Simulation summary

Calculations on tetragonal H4PdSr2 [I4/mmm] (in the Ca2PdH4 lattice) with r²SCAN yield a mean distance to the nearest neighbour of 2.020 Å and a mean distance from the Sr site to its 8 nearest neighbours of 2.414 Å.
Calculations on rhombohedral Al10MgO16 [R3m] ([1-100] axis strained by +1.6%, remaining dimensions unchanged) with HSE06 yield a mean distance to the nearest neighbour of 1.822 Å, a shortest distance from Al to its first shell of neighbours of 1.753 Å and a longest distance from Al to its first shell of neighbours of 2.042 Å.
Calculations on monoclinic Al2S4Te [C2/m] (shear strain of +4.5% between the [010] and [100] directions) with HSE06+D3 yield a mean distance to the nearest neighbour of 2.294 Å, a shortest distance from Al to its first shell of neighbours of 2.194 Å and a longest distance from Al to its first shell of neighbours of 2.308 Å.
Calculations on LaZn2Si2N [Cmmm] (on the lattice of LaMn2Si2N) with GGA-PBEsol yield a mean distance to the nearest neighbour of 2.175 Å and a mean distance from the Zn site to its 2 nearest neighbours of 1.975 Å.
With GGA-PBEsol, we obtain for a nanosheet of O2Pt (in the SnO2 lattice) a mean distance to the nearest neighbour of 2.044 Å, a height between the outermost atoms of 1.750 Å and a mean distance from the Pt site to its 6 nearest neighbours of 2.044 Å.
Calculations on tetragonal GdNi2P2 [I4/mmm] ([100] axis strained by +1.6%, remaining dimensions unchanged) with GGA-PBEsol yield a mean distance to the nearest neighbour of 2.399 Å, a shortest distance from Ni to its first shell of neighbours of 2.253 Å and a longest distance from Ni to its first shell of neighbours of 2.275 Å.
With HSE06, we obtain for orthorhombic Be4CdS3Te2 [Imm2] (shear strain of +1.12% between the [001] and [100] directions) a mean distance to the nearest neighbour of 2.248 Å, a shortest distance from Cd to its first shell of neighbours of 2.525 Å and a longest distance from Cd to its first shell of neighbours of 2.765 Å.
Calculations on Cd2Hg2Zn4SeS7 [Pm] (+3% shear strain between [010] and [001]) with r²SCAN yield a mean distance to the nearest neighbour of 2.392 Å, a shortest distance from Zn to its first shell of neighbours of 2.313 Å and a longest distance from Zn to its first shell of neighbours of 2.491 Å.
With rev-vdW-DF2, we obtain for Sn5Ge3O8 [P4mm] (+2.4% biaxial strain in the (001) plane, other dimensions held) a mean distance to the nearest neighbour of 2.192 Å, a shortest distance from Sn to its first shell of neighbours of 2.245 Å and a longest distance from Sn to its first shell of neighbours of 2.253 Å.
Calculations on monoclinic Ag2CuSn2 [C2/m] (in the Ag2CuAl2 lattice) with GGA-PBEsol yield a mean distance to the nearest neighbour of 2.652 Å and a mean distance from the Sn site to its 12 nearest neighbours of 2.776 Å.
Calculations on A15 Mo3Pt [Pm-3n] ((001) in-plane biaxial strain of +2%, no out-of-plane cell relaxation) with r²SCAN yield a mean distance to the nearest neighbour of 2.587 Å, a shortest distance from Mo to its first shell of neighbours of 2.495 Å and a longest distance from Mo to its first shell of neighbours of 3.111 Å.
Calculations on tetragonal CoNiSi [P4/nmm] (in the RuCoSi lattice) with GGA-PBEsol yield a mean distance to the nearest neighbour of 2.283 Å and a mean distance from the Ni site to its 9 nearest neighbours of 2.588 Å.